Calculated properties

crystal & space group & system & functional & result \\
\hline
Aurivillius-phase SBT & Cmc2$_1$, No. 36 & Pt atom occupying a Sr lattice site & HSE06 & closest platinum–oxygen distance, charge state +2 1.95 Å; distance of the Pt atom from the lattice site, charge +2 0.82 Å; closest platinum–oxygen distance, charge state 0 2.00 Å; distance of the Pt atom from the lattice site, charge 0 1.79 Å; closest platinum–oxygen distance, charge state -2 1.99 Å; distance of the Pt atom from the lattice site, charge -2 1.84 Å \\
trigonal yttrium oxyfluoride & - & Pt atom occupying an Y lattice site & r²SCAN & closest platinum–oxygen distance, charge state +3 1.83 Å; distance of the Pt atom from the lattice site, charge +3 0.27 Å; closest platinum–oxygen distance, charge state +2 1.90 Å; distance of the Pt atom from the lattice site, charge +2 0.28 Å; closest platinum–oxygen distance, charge state 0 1.92 Å; distance of the Pt atom from the lattice site, charge 0 1.08 Å \\